DFT-PBE run on ZnPbSe2 (#160) finished: harmonic mean of the directional hole effective masses = 0.396 m0
rev-vdW-DF2 run on Pt3S2Se4 (#156), S-site Sb (Sb_S) (site 1 of 2), on 1 of 8 sublattice sites finished: DOS near EF (about ±0.4 eV) = 0.248 states/eV per atom
DFT-PBE run on β-NiAs2, (010) facet, d_slab = 11.5 Å (remark: doubtful: it includes the strain energy of another functional's geometry) finished: specific surface energy = 0.91 J m⁻²
PET-OMat-S+D3(BJ) (machine-learned potential) run on Al2GaScP4 (#6) finished: V/N = 21.4 Å^3/atom
DFT-r2SCAN run on D023 Al3Zr (#139), neutral C at an interstitial site (C_i), 40-atom host supercell finished: DOS near EF (about ±0.4 eV) = 0.263 states/eV per atom
DFT-r2SCAN run on Mo3AlC2N2 (#164) finished: unit cell dimension a = 2.890 angstrom, c lattice constant = 10.88 angstrom
DFT-PBEsol run on NbScSi2 (#31) finished: unit cell dimension a = 3.659 angstrom, unit-cell parameter b = 6.876 angstrom, c lattice constant = 5.128 angstrom, density ρ = 4.995 g/cc, mean NN distance = 2.520 angstrom, smallest interatomic separation = 2.408 angstrom
DFT-PBE run on AlNi6Ti (#123), neutral Ti-site vacancy (V_Ti), pure-element reservoirs, 32-atom supercell finished: defect formation enthalpy ΔHf = 4.10 eV
PBE+D3 run on ZnGeN2 (R3m) (remark: doubtful: it includes the strain energy of another functional's geometry) finished: E_form = -0.17 eV per atom
PBE+D3(BJ) run on Sn2CuAg5 (#6), Sn-site Cd (Cd_Sn) (site 4 of 4), 25% Cd doping finished: DOS near EF (about ±0.4 eV) = 0.295 states/eV per atom
vdW-DF-C09 run on KH (#225), (110) facet, d_slab = 4.0 Å finished: specific surface energy = 0.40 J m⁻²
HSE06@PBE run on BiSbSe3, 2D slab finished: calculated VBM–CBM gap = 1.16 eV
DFT-r2SCAN run on chalcopyrite InCuTe2, (110) facet, d_slab = 4.5 Å (remark: doubtful: it includes the strain energy of another functional's geometry) finished: specific surface energy = 0.31 J m⁻²
DFT-PBEsol run on GaGdMg (#189) (remark: doubtful) finished: DOS near EF (about ±0.2 eV) = 0.260 states/eV per atom, spin polarization around the Fermi energy = 5.84 %
DFT-PBEsol run on face-centered cubic La, (001) facet, d_slab = 20.4 Å finished: specific surface energy = 0.84 J m⁻²
DFT-PBE run on Ni6BSi2 (P-62m) finished: calculated VBM–CBM gap = 0.00 eV
rev-vdW-DF2 run on Tl4O3 (#11), 2D slab, 2-layer slab finished: mean NN distance = 2.379 angstrom, z_max − z_min of the atomic positions = 18.00 angstrom, average interlayer spacing = 10.41 angstrom
DFT-HSE06 run on HfSSe (P3m1), sheet, 2 layers (remark: doubtful) finished: CBM depth below vacuum = 4.82 eV
DFT-PBEsol run on hcp Ru (#194), Au at a substitutional site (Au_Ru), 6.25% Au doping finished: unit cell dimension a = 2.702 angstrom, c lattice constant = 4.278 angstrom, average distance from the dopant site to its 12 nearest neighbors = 2.713 angstrom, ΔV_atom/V_atom = 1.511 %
PBE+D3(BJ) run on Hf3S4Se2 (#156), neutral Se antisite on the S site (Se_S) (site 3 of 4), pure-element reservoirs, 36-atom supercell finished: defect formation enthalpy ΔHf = 0.59 eV
DFT (LDA) run on brucite MgH2O2 (P-3m1), sheet, 2 layers finished: cleaving energy = 0.70 J m⁻²
PET-OMat-S (machine-learned potential) run on Pd2TeS3 (P21), (001) surface, 12.4 Å film (remark: doubtful: the cells may differ in a second way, such as a distortion that only some of them made, so their differences needn't come from the stated change) finished: specific surface energy = -0.21 J m⁻²
DFT-PBEsol run on orthorhombic tridymite (SiO2) (#20), (110) facet, d_slab = 4.4 Å finished: ionization energy = 8.34 eV [experiment: SiO2 (amorphous): ionisation energy = 9.4 eV]
r²SCAN+rVV10 run on VPBr (#186), 2D slab, 1 ML finished: DOS near EF (about ±0.2 eV) = 0.563 states/eV per atom, spin polarization around the Fermi energy = -43.24 %, largest atomic spin magnetic moment = 0.499 μ_B
DFT-r2SCAN run on face-centered cubic Ag, (001) facet, d_slab = 10.3 Å finished: WF = 4.14 eV [experiment: work function = 4.64 eV (fcc, single crystal, (001) face)]
DFT (LDA) run on PbSnMgBr6 (#149) finished: effective mass of electrons = 0.33 m0
DFT-PBEsol run on AlInNSb (#156), neutral Al antisite on the Sb site (Al_Sb), 36-atom host supercell finished: average outward movement of the atoms coordinating the defect site = -0.105 angstrom, maximum host-atom displacement = 0.217 angstrom
DFT-PBEsol run on GeTiO4 (#65), neutral Li at an interstitial site (Li_i), 24-atom host supercell finished: maximum host-atom displacement = 0.166 angstrom
DFT-PBEsol run on ZnCuNi2 (#225), (110) facet, d_slab = 8.0 Å (remark: doubtful) finished: DOS near EF (about ±0.2 eV) = 0.563 states/eV per atom
DFT-r2SCAN run on Ga2NbTi (#47) (remark: doubtful: it includes the strain energy of another functional's geometry) finished: E_form = -0.42 eV per atom
DFT-PBE run on L12 Fe3Pt (#221), (111) facet, d_slab = 8.6 Å (remark: doubtful) finished: DOS near EF (about ±0.2 eV) = 1.214 states/eV per atom
DFT-r2SCAN run on L12 ScIn3 (Pm-3m) (remark: doubtful) finished: DOS near EF (about ±0.2 eV) = 0.471 states/eV per atom, average band velocity magnitude at EF = 6.011 10⁵ m/s